| crystal | symmetry | system | theory | remark | result |
|---|---|---|---|---|---|
| AuAg2Sn (100) surface | #119 | d_slab = 8.6 Å | r2SCAN | - | density of states within about 0.2 eV of the Fermi level 0.339 states/eV per atom |
| Sr4BiSbBr2 | #11 | - | MACE-MPA-0 (machine-learned potential) | - | formation energy -1.47 eV/atom |
| Pb2CdSSe2 | #5 | - | HSE06 | - | lattice constant a 4.170 Å; lattice constant b 6.011 Å; lattice constant c 12.57 Å; density 7.555 g/cm³; mean distance to the nearest neighbour 2.882 Å; mean distance from S to its 6 nearest neighbours 2.938 Å |
| InGa7P2As6 | #1 | neutral As vacancy defect (site 1 of 6), supercell size: 32 atoms, reference: pure elements | LDA | doubtful: it includes the strain energy of another functional's geometry | formation energy 2.71 eV |
| Hf3AlC2 MAX phase | #194 | neutral Al vacancy defect, supercell size: 36 atoms, reference: pure elements | PBEsol | - | formation energy 2.98 eV |
| SrWGaO5 | #15 | vanadium-on-W substitution, 1-in-4 replacement | r²SCAN+D3(BJ) | - | density of states within about 0.4 eV of the Fermi level 0.138 states/eV per atom; spin polarisation near the Fermi level -30.64 %; net spin moment of the cell 1.006 μB; largest spin moment on one atom 1.488 μB |
| LiUO3 | #161 | - | r2SCAN | - | magnetic moment 0.20 μB/atom |
| Ti5Cu3Al2 | #156 | neutral Al vacancy defect (site 1 of 2), supercell size: 40 atoms | PBEsol | - | density of states within about 0.4 eV of the Fermi level 0.923 states/eV per atom |
| Mg5Ag4Cu | #123 | - | HSE12s | - | calculated band gap 0.00 eV |
| IrGeP (010) surface | #31 | d_slab = 10.8 Å | PBEsol | - | surface energy 2.28 J/m2 |
| TiTa5C3 | R3 | Nb substituting for Ta (site 2 of 3), 1 in 20 | r2SCAN | - | lattice constant a 5.369 Å; lattice constant c 14.81 Å; mean distance from the doped site to its 3 nearest neighbours 2.195 Å; change in volume per atom 0.095 % |
| GdInO3 (gadolinium indate) | #62 | (100) surface plane, d_slab = 8.8 Å | r2SCAN | - | surface energy 1.35 J/m2 |
| CsC | Pnma | B substituting for C (6-fold site), 1 in 16 | PBEsol | doubtful: the cell isn't fully relaxed | net spin moment of the cell 1 μB; largest spin moment on one atom 0.169 μB |
| NbW3SSe7 | Pm | neutral W vacancy (site 1 of 3), 24-atom cell | GFN1-xTB (tight binding) | doubtful: the cell, or its vacuum, may be too small for this result | density of states within about 0.4 eV of the Fermi level 0.333 states/eV per atom |
| Cr2Ni9Sn | #123 | neutral Ni vacancy defect (site 4 of 4), supercell size: 48 atoms, reference: pure elements | PBEsol | - | formation energy 1.56 eV |
| YPd2Sn | - | (110) film, about 7 Å thick, with Rh for the outermost Pd | HSE06 | - | work function 3.77 eV |